DFT results

Within DFT-HSE06, PCl5 (P4/n) is found to have a theoretical band gap Eg of 3.17 eV.